## tetragonal Ag2 Be1 I4 (I-42m), (101) face, 5.6 Å slab
HSE06 results
calculated smallest direct gap: 3.984 eV

## SrCdAsI (R-3m, rhombohedral), sheet, 1L nanosheet
HSE12 results
calculated smallest direct gap: 1.688 eV
hole mass (harmonic mean over directions): 0.245 m_e

## Sr<sub>2</sub>BeP<sub>2</sub> (strontium beryllium phosphide) (Cmc2<sub>1</sub>, orthorhombic), (100) facet, 3.9 Å thick layer
r²SCAN results
calculated smallest direct gap: 1.836 eV

## AuO (gold oxide) (I4<sub>1</sub>/a, tetragonal)
HSE06 results
calculated smallest direct gap: 1.485 eV

## strontium zirconium oxide (C2/c, monoclinic), (010) facet, 10.0 Å thick layer
HSE12 results
calculated smallest direct gap: 4.554 eV

## Pb4SnSSe4 (C2/m), (010) surface, 8.5 Å film
HSE06 results
calculated smallest direct gap: 1.547 eV

## Sr<sub>2</sub>ZnPAs (Cmc2<sub>1</sub>, orthorhombic), (110) facet, 8.2 Å thick layer
HSE06 results
calculated smallest direct gap: 1.637 eV

## HfSSe (C2/m)
r2SCAN+D3(BJ) results
calculated smallest direct gap: 1.093 eV